Calculated properties

the aqueous equilibrium [MoO3(C6H4O2)]²⁻ + C6H6O2 ⇌ [MoO2(C6H4O2)2]²⁻ + H2O (ligand, in any protonation state: catecholate) was studied in LC-ωPBE-D3(BJ)/SMD//B3LYP-D4 with no outer waters (remark: not checked against measurements, and ωB97M-V/SMD's mean absolute error on binding constants is 9.3 log units), where its log K value for the reaction at 25 °C equals 2.8.

[Zr(OH)2(H2O)6]²⁺ + C2H5NO2 = [Zr(C2H4NO2)(OH)(H2O)4]²⁺ + 3 H2O (aqueous) (ligand, in any protonation state: acetohydroxamate) was studied in DLPNO-CCSD(T)/CBS//B3LYP-D4 plus ωB97M-V/SMD solvation with no outer waters (remark: not checked against measurements, and ωB97M-V/SMD's mean absolute error on binding constants is 9.3 log units), where its log K value for the reaction at 25 °C equals 14.2.

Within ωB97M-V/SMD//B3LYP-D4 with 12 explicit outer waters, the reaction of [Hf(H3SiO4)(OH)(H2O)5]²⁺ with H4SiO4 in water to give [Hf(H3SiO4)2(H2O)6]²⁺ (ligand, in any protonation state: silicate) (remark: not checked against measurements, and ωB97M-V/SMD's mean absolute error on binding constants is 2.5 log units) is found to have a log K value for the reaction at 25 °C of 3.3 and a ΔG°_rxn(25 °C) of -18.8 kJ mol⁻¹.

the ligand exchange reaction [TiO(H2O)5]²⁺ + C6H5NO2 → [TiO(C6H5NO2)(H2O)4]²⁺ + H2O in water (ligand, in any protonation state: picolinate) was studied in PBE0-D3(BJ)/SMD//B3LYP-D4 with 12 explicit outer waters (remark: not checked against measurements, and ωB97M-V/SMD's mean absolute error on binding constants is 2.5 log units), where its log K value for the reaction at 25 °C equals 1.5.

the aqueous equilibrium [TeO(OH)5]⁻ + C4H6O6 ⇌ [Te(C4H3O6)(OH)4]⁻ + 2 H2O (ligand, in any protonation state: L-tartrate) was studied in ωB97M-V/C-PCM//B3LYP-D4 with no outer waters (remark: not checked against measurements, and ωB97M-V/SMD's mean absolute error on binding constants is 9.3 log units), where its log K value for the reaction at 25 °C equals 9.5.

the aqueous equilibrium [MoO(OH)3(H2O)] + C5H8O2 ⇌ [MoO(C5H7O2)(OH)2(H2O)] + H2O (ligand, in any protonation state: acetylacetonate) was studied in ωB97M-V/C-PCM//B3LYP-D4 with no outer waters (remark: not checked against measurements, and ωB97M-V/SMD's mean absolute error on binding constants is 9.3 log units), where its log K value for the reaction at 25 °C equals 6.3.

Within PBE0-D3(BJ)/SMD//B3LYP-D4 with no outer waters, the reaction of [MoO(OH)3(H2O)] with C3H4O4 in water to give [MoO(C3H2O4)(OH)(H2O)2] and H2O (ligand, in any protonation state: malonate) (remark: not checked against measurements, and ωB97M-V/SMD's mean absolute error on binding constants is 9.3 log units) is found to have a log K value for the reaction at 25 °C of 4.3.

the aqueous equilibrium [As(C3H2O4)(OH)4]⁻ + C3H4O4 ⇌ [As(C3H3O4)2(OH)4]⁻ (ligand, in any protonation state: malonate) was studied in r2SCAN-D4/SMD//B3LYP-D4 with 12 explicit outer waters (remark: not checked against measurements, and ωB97M-V/SMD's mean absolute error on binding constants is 2.5 log units), where its log K value for the reaction at 25 °C equals -1.5.

the solution-phase reaction [WO3(OH)]⁻ + C6H6O ⇌ [WO2(C6H5O)(OH)2]⁻ in water (ligand, in any protonation state: phenolate) was studied in ωB97M-V/SMD//B3LYP-D4 with 12 explicit outer waters plus a DLPNO-CCSD(T) correction found without them (remark: not checked against measurements, and ωB97M-V/SMD's mean absolute error on binding constants is 2.5 log units), where its log K value for the reaction at 25 °C equals -2.2.

the ligand exchange [Zr(OH)4(H2O)2] + C7H5NO4 → [Zr(C7H3NO4)(OH)2(H2O)2] + 2 H2O in water (ligand, in any protonation state: dipicolinate) was studied in r2SCAN-D4/SMD//B3LYP-D4 with no outer waters (remark: not checked against measurements, and ωB97M-V/SMD's mean absolute error on binding constants is 9.3 log units), where its log K value for the reaction at 25 °C equals 18.0.

Within r2SCAN-D4/SMD//B3LYP-D4 with no outer waters, the formation of [TiO(C3H4O3)(OH)2]²⁻ and 2 H2O from [TiO(OH)4]²⁻ and C3H6O3 in aqueous solution (ligand, in any protonation state: L-lactate) (remark: not checked against measurements, and ωB97M-V/SMD's mean absolute error on binding constants is 9.3 log units) is found to have a log K value for the reaction at 25 °C of 15.6.

Within ωB97M-V/SMD//B3LYP-D4 with no outer waters, [Hf(OH)2(H2O)6]²⁺ + C2H5NO2 = [Hf(C2H4NO2)(OH)(H2O)4]²⁺ + 3 H2O (aqueous) (ligand, in any protonation state: acetohydroxamate) (remark: not checked against measurements, and ωB97M-V/SMD's mean absolute error on binding constants is 9.3 log units) is found to have a log K value for the reaction at 25 °C of 12.2 and a ΔG°_rxn(25 °C) of -69.4 kJ mol⁻¹.

Within PBE0-D3(BJ)/SMD//B3LYP-D4 with 12 explicit outer waters, the aqueous equilibrium [RuO(OH)4] + C2H2O4 ⇌ [RuO2(C2O4)(H2O)] + 2 H2O (ligand, in any protonation state: oxalate) (remark: not checked against measurements, and ωB97M-V/SMD's mean absolute error on binding constants is 2.5 log units; a structure keeps a stray imaginary mode) is found to have a log K value for the reaction at 25 °C of 4.7.

the reaction [Ge(OH)4] + C7H6O3 ⇌ [Ge(C7H5O3)(OH)3(H2O)] in aqueous solution (ligand, in any protonation state: salicylate) was studied in ωB97M-V/C-PCM//B3LYP-D4 with no outer waters (remark: not checked against measurements, and ωB97M-V/SMD's mean absolute error on binding constants is 9.3 log units), where its log K value for the reaction at 25 °C equals -5.2.

Within ωB97M-V/SMD//B3LYP-D4 with 12 explicit outer waters, the aqueous equilibrium [TaO(OH)3(H2O)2] + C6H13NO4 ⇌ [Ta(C6H10NO4)(OH)2(H2O)] + 3 H2O (ligand, in any protonation state: bicinate) (remark: not checked against measurements, and ωB97M-V/SMD's mean absolute error on binding constants is 2.5 log units) is found to have a log K value for the reaction at 25 °C of 7.2 and a ΔG°_rxn(25 °C) of -40.9 kJ mol⁻¹.

the aqueous equilibrium [Sb(OH)6]⁻ + C6H8O7 ⇌ [Sb(C6H5O7)(OH)3]⁻ + 3 H2O (ligand, in any protonation state: citrate) was studied in LC-ωPBE-D3(BJ)/SMD//B3LYP-D4 with no outer waters (remark: not checked against measurements, and ωB97M-V/SMD's mean absolute error on binding constants is 9.3 log units), where its log K value for the reaction at 25 °C equals 12.9.

Within r2SCAN-D4/SMD//B3LYP-D4 with no outer waters, the aqueous equilibrium [Ge(OH)5]⁻ + C6H6O ⇌ [Ge(C6H5O)(OH)4]⁻ + H2O (ligand, in any protonation state: phenolate) (remark: not checked against measurements, and ωB97M-V/SMD's mean absolute error on binding constants is 9.3 log units) is found to have a log K value for the reaction at 25 °C of 0.2.

Within LC-ωPBE-D3(BJ)/SMD//B3LYP-D4 with no outer waters, the reaction of [MoO(OH)3(H2O)] with C2H2O4 in water to give [MoO(C2O4)(OH)(H2O)2] and H2O (ligand, in any protonation state: oxalate) (remark: not checked against measurements, and ωB97M-V/SMD's mean absolute error on binding constants is 9.3 log units) is found to have a log K value for the reaction at 25 °C of 8.7.

Within r2SCAN-D4/SMD//B3LYP-D4 with no outer waters, the aqueous equilibrium [TaO(OH)4(H2O)]⁻ + C2H5NO2 ⇌ [TaO(C2H4NO2)(OH)3]⁻ + 2 H2O (ligand, in any protonation state: acetohydroxamate) (remark: not checked against measurements, and ωB97M-V/SMD's mean absolute error on binding constants is 9.3 log units) is found to have a log K value for the reaction at 25 °C of 8.5.

Within ωB97M-V/C-PCM//B3LYP-D4 with no outer waters, the solution-phase reaction C6H6O3 + [SiO2(OH)2]²⁻ → H2O + [SiO2(C6H5O3)(OH)]²⁻ (solvent: water) (ligand, in any protonation state: maltolate) (remark: not checked against measurements, and ωB97M-V/SMD's mean absolute error on binding constants is 9.3 log units) is found to have a log K value for the reaction at 25 °C of -2.3.

Within r2SCAN-D4/SMD//B3LYP-D4 with no outer waters, the formation of [Si(C2O4)3]²⁻ and 2 H2O from [Si(C2O4)2(OH)2]²⁻ and C2H2O4 in aqueous solution (ligand, in any protonation state: oxalate) (remark: not checked against measurements, and ωB97M-V/SMD's mean absolute error on binding constants is 9.3 log units) is found to have a log K value for the reaction at 25 °C of 9.5.

Within ωB97M-V/SMD//B3LYP-D4 with no outer waters, the solution-phase reaction [WO3(OH)]⁻ + C3H6O3 ⇌ [WO2(C3H4O3)(OH)(H2O)]⁻ in water (ligand, in any protonation state: L-lactate) (remark: not checked against measurements, and ωB97M-V/SMD's mean absolute error on binding constants is 9.3 log units) is found to have a log K value for the reaction at 25 °C of 5.8 and a ΔG°_rxn(25 °C) of -33.2 kJ mol⁻¹.

Within PBE0-D3(BJ)/SMD//B3LYP-D4 with 12 explicit outer waters, the aqueous equilibrium [WO(OH)3(H2O)2] + C4H6O6 ⇌ [WO(C4H4O6)(OH)(H2O)] + 3 H2O (ligand, in any protonation state: L-tartrate) (remark: not checked against measurements, and ωB97M-V/SMD's mean absolute error on binding constants is 2.5 log units) is found to have a log K value for the reaction at 25 °C of 6.8.

[Zr(C2H5NO2)(OH)2(H2O)4]²⁺ + C2H5NO2 = [Zr(C2H4NO2)(C2H5NO2)(OH)(H2O)3]²⁺ + 2 H2O (aqueous) (ligand, in any protonation state: glycinate) was studied in ωB97M-V/C-PCM//B3LYP-D4 with no outer waters (remark: not checked against measurements, and ωB97M-V/SMD's mean absolute error on binding constants is 9.3 log units), where its log K value for the reaction at 25 °C equals 6.5.